DFT results

r2SCAN run on a-InGaZnO₄ model prepared by cooling at 3 K/ps, O atom (bonded to 2 In and 1 Ga at 1.97 to 2.10 Å), melt-quench model no. 3, without defects (remark: such values missed their lab check; a learned potential made the glass) finished: ¹⁷O quadrupole coupling constant (C_Q) = 4.43 MHz, EFG asymmetry parameter η = 0.12